[MS-B86bl] PtPS [No. 198], (001) surface, 8.7 Å slab: work function = 5.18 eV
[HSE12] Sc₄IrBi₂ [No. 140], (100) surface, 11.0 Å slab: work function = 4.00 eV
[HISS] MgScZnIn [No. 216], (110) surface, 21.6 Å slab: work function = 4.22 eV
[LDA] TiMoSeTe3 [C2/m], sheet, 1 layer (remark: doubtful): work function = 5.31 eV
[BEEF-vdW] Ta₅Nb₄Pt, (110)-cut slab, film thickness ~9 Å, {110}-oriented with respect to the parent cubic axes, Hf in place of the outermost Nb: work function = 4.64 eV
[HSE06] LaCuRhGe2 [I-4m2], (100) surface, 4.2 Å film: work function = 3.70 eV
[PBEsol] ordered Ga₀.₅Al₀.₅As [No. 164], (112̄0) surface, 7.5 Å slab: work function = 5.41 eV
[HISS+SOC] Mg4PdBi, (001) film, about 10 Å thick (on the ordered crystal's own axes), with In for the outermost Mg: work function = 3.93 eV
[MS-B86bl] TiPdNiAu [No. 119], (100) surface, 9.6 Å slab: work function = 4.35 eV
[v2-sregTM] V₅Ni [No. 65], (010) surface, 12.0 Å slab: work function = 4.82 eV
[r2SCAN+SOC] CaRu₂C₂ [No. 139], (100) surface, 5.7 Å slab (remark: doubtful): work function = 4.39 eV
[HSE06] ScAuZnIn [F-43m], (110) surface, 7.0 Å film: work function = 4.17 eV